First-principles data

- neutral Si–N hydrolysis of Si(NH₂)(OH)₂-NH₂ (Si3N4 cluster model) in water, 3 additional explicit water molecules, pure water, associative mechanism: B3LYP-D4/C-PCM (remark: this method missed its lab check; ωB97M-V's Si-N barriers are far below those from measured etch rates) Gibbs free energy at 25 °C of the upper point relative to the lower point (points taken from the ωB97M-V barrier) 59.7 kJ mol⁻¹